First-principles data

Crystal; Space group; Functional; V/N [Å³ per atom]
CsMnSb (cesium manganese antimonide); P4/nmm, no. 129; r2SCAN+rVV10; 33.2